Q: What does PBE+D3(BJ) give for NaLi<sub>5</sub>CdCl<sub>8</sub> (space group Immm, no. 71) (remark: doubtful: it includes the strain energy of another functional's geometry)?
A: The Na<sub>6</sub>CdCl<sub>8</sub>–Li<sub>6</sub>CdCl<sub>8</sub> mixing energy (Fm-3m endmembers as reference) is 9.158 meV per atom.